DFT results

GeHfPd [P2$_{1}$/m], DFT-r2SCAN optimised structure, b$_{0}$ < a$_{0}$ < c$_{0}$ / r2SCAN + Boltzmann transport with a constant mean free path (remark: this method missed its lab check; so anisotropic that a polycrystal's value can lie far from the mean) / apparent carrier density from the size of the mean Hall coefficient at 295 K 0.629 ×10²² cm⁻³ / Hall mobility at 295 K per nm of mean free path 1.91 cm²/(V s)
a-SiO$_{2}$ (4.1 OH/nm²), N atom (in C12H34N4Zr; bonded to 2 C and Zr; one of 2 alike) of reacted Zr(NEtMe)4 (turned into C12H34N4Zr (with H2 from the slab, on O)), coverage 0.69 × 10¹⁴ cm⁻² / HSE06 ΔSCF on r2SCAN+rVV10 geometries (remark: not checked against measurements; one small patch, and a learned potential made the glass; the surface is metastable, as it has a lower form; other products may be lower) / core-level N 1s binding-energy shift (relative to N bonded to 2 C and Zr in gaseous Zr(NEtMe)4) 1.17 eV
carbon-depositing step CH$_{2}$C* → CH$_{2}$* + C* on aluminum-terminated Al$_{3}$Ti(110) / optB88-vdW//rev-vdW-DF2 (remark: the same calculation in rev-vdW-DF2 missed its lab check; the saddle has no imaginary mode on a rigid slab) / activation barrier from the adsorbed reactant 1.46 eV
MoP (molybdenum phosphide) [P$\bar{6}$m2], free-standing (0001) nanofilm (thickness 0.8 nm), ordered array of 5.5 nitrogen adatoms per nm² on the upper face of 5 atomic layers ending in molybdenum on both sides / PBEsol on rescaled r2SCAN geometries / density of states at the Fermi level (per atom of the conductor) 0.760 states/(eV atom)
gas-phase dissociative ionization e⁻ + InMe(OiPr) → InMe⁺ + OiPr + 2 e⁻ / r2SCAN-D4//ωB97X-D3(BJ) (remark: not checked against measurements) / thermochemical threshold energy at 0 K 9.25 eV
gas-phase reaction MoO2Br2 + Si(OSiH3)3 → MoOBr2 + Si(O)(OSiH3)3, second reactant: a molecular model of an E′ centre, which is a threefold Si with an unpaired electron; surface modeled: silica / r2SCAN-D4//ωB97X-D3(BJ) (remark: not checked against measurements; the pair has a much lower bound form, so the molecule may stay on the site instead) / reaction enthalpy at 298 K 129.3 kJ/mol
In-doped wurtzite GaN with In on 33.3% of cation sites, (0001) film, +2% biaxial strain, one Ga$_{32}$In$_{16}$N$_{48}$ SQS / r2SCAN+rVV10 (remark: not checked against measurements) / static permittivity perpendicular to c (at fixed strain) 11.41 / static permittivity along c (at fixed strain) 12.27
the gas-phase dissociative electron attachment e⁻ + MoCp(allyl) → MoCp⁻ + allyl / r2SCAN-D4//ωB97X-D3(BJ) (remark: not checked against measurements; a ground state's spin is unsure) / thermochemical threshold energy at 0 K 2.37 eV
Ge [Fd-3m], in biaxial tension in (100), equal strains in the plane, free along its normal / r²SCAN (remark: not checked against measurements) / ideal biaxial strength (first peak of the true stress) 10.7 GPa / engineering biaxial strain at the peak stress 17.3 % / ratio of the ideal strength to the biaxial modulus 0.078
CH$_{3}$C(CH)C(CH$_{2}$)CH$_{2}$* → CH$_{3}$C(C)C(CH$_{2}$)CH$_{2}$* + H* on the Al-terminated RuAl(100) surface / RPBE//rev-vdW-DF2 / activation barrier from the adsorbed reactant 1.81 eV
InGaZnO$_{4}$ quenched into the amorphous state at 270 K ps⁻¹, Ga atom (bonded to 4 O; 3.86 Å from the defect) at interstitial H (charge +1; as a hydroxyl; nearest metals Zn at 2.3 Å, Zn at 2.4 Å, Ga at 2.5 Å, Ga at 2.8 Å and In at 3.2 Å) / LAK on r2SCAN geometries (remark: such values missed their lab check; a learned potential made the glass) / quadrupole coupling C_Q of ⁷¹Ga 11.4 MHz
polar orthorhombic (Pca21) ZrO2 with Y on 6.25% of the cation sites and compensating vacancies on 1.56% of the O sites, clamped to the polar phase's (111) plane at -1% biaxial strain, in its own lowest orientation, one quasi-random Zr30Y2O63 cell / r²SCAN (remark: not checked against measurements) / energy relative to the polar Pca21 film -0.2 meV per formula unit
the gas-phase reaction [Al(OtBu)3]2 → 2 Al(OtBu)3 / PBE0-D3(BJ) (remark: not checked against measurements) / dissociation enthalpy at 298 K 281.8 kJ/mol / reaction entropy at 298 K and 1 bar 234 J/(mol K)
the reaction cyclo[CH(CH2CH3)CH2CH2CH2CH2]* → cyclo[C(CH2CH3)CH2CH2CH2CH2]* + H* on Ru(10-11) / harmonic transition-state theory on rev-vdW-DF2 (remark: this method missed its lab check on barriers) / log10 of the forward rate constant in s⁻¹ (200 °C) 7.6 / log10 of the forward rate constant in s⁻¹ (300 °C) 8.4 / log10 of the forward rate constant in s⁻¹ (400 °C) 8.9 / log10 of the backward rate constant in s⁻¹ (300 °C, per site at unit coverages) 6.6 / log10 of the reaction probability per collision from the gas (300 °C) -0.4
O3 adsorbed on hydroxylated wurtzite ZnO(10-10), with 3.0 terminal OH, 3.0 bridging OH and 3.0 H2O per nm², coverage 0.75 per nm², intact / r2SCAN+rVV10 (remark: the gap nearly closes, so it's sensitive to the cell and method) / deformation energy of the surface 0.06 eV / deformation energy of the adsorbate 0.01 eV / interaction energy of the deformed adsorbate and surface -0.53 eV / nonlocal dispersion term of the adsorption energy -0.21 eV / zero-point energy change on adsorption 0.03 eV / highest harmonic wavenumber of the adsorbate 1160 cm-1
reaction NiO(Cp)* → Ni(Cp)* + O* on Ni(111) / RPBE//rev-vdW-DF2 (remark: this method puts whole depositions too far uphill) / reaction energy (each species adsorbed separately) -0.73 eV